Computed values

We ran vdW-DF3-opt2 on BaPtSn3 [I4mm] and found that its D(E) averaged from about 0.4 eV below to about 0.4 eV above E$_F$ is 0.347 states/eV per atom.

When Re incorporated on the Mn sublattice in tetragonal MnAgIn$_2$Te$_4$ [I$\bar{4}$2m] (1 in 4) is calculated with PET-OMat-S (machine-learned potential), the substitution energy E$_{sub}$ is 2.86 eV.

We ran DFT-r2SCAN on Sb substituting for Cr in Ta2Cr [I4/mmm] (1 in 9) and found that its lattice parameter along the a axis is 3.152 angstrom, its unit-cell parameter c is 9.803 angstrom, its average distance from the dopant site to its 8 nearest neighbors is 2.783 angstrom and its change in average atomic volume is 2.593 %.

When a neutral Cs monovacancy (10-fold site) in tetragonal Cs$_3$CdCl$_5$ [I4/mcm] (36-atom cell) is calculated with r2SCAN+D3(BJ)-ATM, the total spin moment m$_s$ of the cell is 1 μ_B and the highest spin magnetic moment among all atomic sites is 0.216 μ_B.

When the (100) tetragonal ScHfTaO$_6$ surface [P4$_2$nm] (7.2 Å film) is calculated with r2SCAN+D3(BJ)-ATM, the ionization potential (IP) is 7.94 eV.

When the (010) orthorhombic Mn$_2$Rh$_3$Ge surface [Cmmm] (12.8 Å film) is calculated with DFT-HSE06, the D(E) averaged from about 0.2 eV below to about 0.2 eV above E$_F$ is 0.283 states/eV per atom, the spin polarisation of the electronic states near the Fermi level is 11.94 % and the highest spin magnetic moment among all atomic sites is 4.394 μ_B.

When a neutral Sc monovacancy (site 1 of 2) in orthorhombic Sc$_3$TiN$_4$ [Cmmm] (32-atom cell) is calculated with DFT-r2SCAN, the D(E) averaged from about 0.4 eV below to about 0.4 eV above E$_F$ is 0.109 states/eV per atom.

When orthorhombic CrGe$_2$ [Pnma] is calculated with DFT-PBEsol (remark: without LO-TO splitting), the highest-frequency Γ mode without LO–TO splitting is 343 1/cm.

When the (110) cubic YPtPdIn surface [F$\bar{4}$3m] (9.5 Å film) is calculated with HSEsol, the D(E) averaged from about 0.2 eV below to about 0.2 eV above E$_F$ is 0.414 states/eV per atom.

When orthorhombic BaCuSnSb [Cmcm] is calculated with DFT-PBEsol, the θ$_D$ from the mean sound velocity is 211.6 K.

We ran DFT-PBEsol on Cd incorporated on the Au sublattice (5-fold site) in orthorhombic Sr$_2$Au$_3$Ga$_4$Bi [C222] (1 in 9) and found that its D(E) averaged from about 0.4 eV below to about 0.4 eV above E$_F$ is 0.367 states/eV per atom.

We ran Hartree-Fock on a neutral S vacancy in Cd3STe2 [Imm2] (30-atom cell) and found that its calculated largest eigenvalue gap in the neighborhood of the Fermi level is 7.194 eV and its calculated occupied-unoccupied gap is 7.194 eV.

We ran DFT-r2SCAN on the (110) surface of Ti2TaIr [P4/mmm] (4.4 Å film) and found that its surface energy is 2.20 J/m^2.

When monoclinic FePdNi$_4$ [C2/m] is calculated with DFT-PBEsol, the min. optical phonon freq. at Γ (imag. as negative) is 158.0 1/cm.

When the (100) tetragonal Ba$_2$InO$_3$Br surface [P4/nmm] (10.6 Å film) is calculated with DFT-PBEsol, the E$_{vac}$ − E$_{CBM}$ is 3.11 eV.

When a neutral Na monovacancy in hexagonal NaTlO$_2$ [P6$_3$/mmc] (32-atom cell) is calculated with DFT-PBEsol, the total spin moment m$_s$ of the cell is 1 μ_B and the highest spin magnetic moment among all atomic sites is 0.093 μ_B.